{"compound": "NaCaSn3GeAs4", "space_group": "R-3m", "method": "r²SCAN+rVV10", "Wulff shape elongation": 1, "ECS flatness": 1.49, "relative area of the most exposed facet family in the Wulff construction [%]": 44, "average surface energy γ_avg of the Wulff particle [J/m^2]": 0.42, "formation energy E_f of 5 nm NPs [eV/atom]": -0.346, "sphericity of the Wulff shape": 0.86}
{"compound": "ordered TlGaSe1.5S0.5", "space_group": "Aea2, #41", "method": "r2SCAN meta-GGA", "E_form [eV/atom]": -0.70}
{"compound": "LiLuF4", "space_group": "I41/a, #88", "method": "r2SCAN meta-GGA", "E_form [eV/atom]": -4.01}
{"compound": "Ca3Ta4O12F2", "space_group": "R-3m, #166", "method": "HSE06 hybrid DFT", "calculated band gap E_g [eV]": 5.11}